DFT results

At the r2SCAN+rVV10 level, the (112) surface of InTlCl2 in P4mm shows a surface energy per unit area of 0.30 J/m2.

At the r2SCAN+U level, MgNi2O3 in P4/mmm shows a ρ_calc of 5.73 g/cm3 and a formation energy with respect to competing phases of -1 meV atom⁻¹.

At the DFT (r2SCAN) level, TaCu3Po3Se in Pma2 shows a net magnetization of 0.00 μ_B/atom.

According to r2SCAN+rVV10, the (01-12) surface of KAgSc2O4 in P-3m1 has a surface energy per unit area of 0.90 J/m2.

At the DFT (r2SCAN) level, La16OTe31 in Cm shows an average volume per atom of 32.6 Å³/atom.

According to hybrid DFT (HSE06), Mg3AsN in P63/mmc has a computed min. direct gap of 1.92 eV and a computed band gap with SOC of 1.84 eV.

According to r2SCAN+rVV10, the (110) surface of Sn2RaSe5 in Pbam has a valence band maximum below the vacuum level of 4.91 eV.

At the hybrid DFT (HSE06) level, Al6Zn2Cu3Li3S14 in C222 shows a net magnetization of 0.00 μ_B/atom.

At the r2SCAN+rVV10 level, the (0001) surface of K2Na4Ba3O6 in P-3m1 shows a semilocal IP of 1.34 eV and a CBM depth below vacuum (semi-local functional) of -1.55 eV.

According to DFT (r2SCAN), NiTi2S4 in C2/m has a heat of formation of -1.33 eV per atom.

At the DFT (r2SCAN) level, KVO3 in Pbcn shows a weighted surface energy of the Wulff shape of 0.28 J/m2, a percentage of total facet area from the dominant form in the equilibrium morphology of 68 %, an equilibrium crystal shape (ECS) flatness of 1.12, an elongation of the Wulff polyhedron of 2.28 and a formation energy at a particle size of 5 nm of -2.488 eV per atom.

At the r2SCAN+rVV10 level, ordered Mg0.5Zn0.5BeTe2 in I-4 shows a ρ_calc of 4.87 g/cm3, a formation energy with respect to competing phases of 30 meV atom⁻¹ and a cohesive energy of 3.24 eV per atom.

According to band alignment in G0W0 (on r2SCAN's bands), the (001) surface of ScMg2KO4 in P2/m has an IP (G0W0, most stable surface) of 2.66 eV and an electron affinity from one-shot GW of -4.55 eV.

According to DFT (r2SCAN), the (101) surface of Y7CdGa16 in Amm2 has a surface energy per unit area of 1.14 J/m2.

According to DFT (r2SCAN), the (131) surface of GaIr4Sc5 in Cmmm has a work function of 3.68 eV.

According to DFT (PBEsol), Sc3AsSe in P4/nmm has a bulk modulus B_0 of 89 GPa.

At the r2SCAN+rVV10 level, Zn5K2Te6 in P-4m2 shows a shear modulus G of 20 GPa and a modulus of elasticity in tension of 51 GPa.

According to DFT (r2SCAN), WCoB in Pnma has a shear modulus G of 215 GPa and a modulus of elasticity in tension of 537 GPa.

Experimentally, Y2Si2O7 (phase not stated) has a density of 4.06 g/cm³. At the DFT (r2SCAN) level, Y2Si2O7 in Fd-3m shows a ρ_calc of 5.17 g/cm3 and a cohesive energy of 6.76 eV per atom.

At the DFT (r2SCAN) level, Ti30WMo6N39 in C2/m shows a heat of formation of -1.61 eV per atom.

At the r2SCAN+rVV10 level, La3NaGeTe3 in I4132 shows a net magnetization of 0.00 μ_B/atom.

As measured, LiGeSe2 (triclinic) has a band gap of 2.08 eV. According to hybrid DFT (HSE06), LiGeSe2 in C2/m has a computed band gap E_g of 1.90 eV.

At the RPBE level, the (112) surface of BiAl2Sb in P-4m2 shows a ΔE_N (RPBE) of 0.63 eV.

At the DFT (r2SCAN) level, Ga2BaSe4 in Cccm shows a shear modulus G of 17 GPa and a modulus of elasticity in tension of 43 GPa.

According to DFT (r2SCAN), Mg5Zn14AlO21H20F19 in P1 has a net magnetization of 0.00 μ_B/atom.

At the DFT (r2SCAN) level, ordered Mg0.5Zn0.5SiO3 in R3 shows a computed band gap E_g of 5.23 eV.

At the G₀W₀@r2SCAN level, TiK2N2 in Ibam shows a computed direct bandgap E_g,dir (G0W0 with SOC) of 3.35 eV and a computed difference between the direct and fundamental band gaps (G0W0+SOC) of 0.00 eV.

At the DFT (r2SCAN) level, the (10-11) surface of Cu2Ni3Hf in R3m (non-spin-polarized) shows a surface energy per unit area of 2.16 J/m2.

At the DFT (r2SCAN) level, Hf2N2Se in P-3m1 shows a ρ_calc of 10.29 g/cm3 and a cohesive energy of 6.85 eV per atom.

According to r2SCANh, Y5Al12GeN18 in Pm (no spin) has a heat of formation of -1.53 eV per atom.

According to DFT (PBEsol), the (10-3) surface of ZrGe7O16 in C2 (remark: perhaps lowered by a distortion) has a surface energy per unit area of 1.00 J/m2.

At the an estimate of Ce³⁺'s light (r2SCAN+U ΔSCF and a learned potential's force constants) level, NaGdSi2N4 in Pca21 shows an estimated ΔE_Stokes(Ce³⁺) of 0.59 eV and an est. emission FWHM per band (Ce³⁺ doublet, 300 K) of 305 meV.